crystal, symmetry, functional, color coordinate L*, a* value, b*, CIELAB chroma C*
Ti2Pd8Au, "C2/m, monoclinic", DFT (r2SCAN), 83, 0.00, -1, 1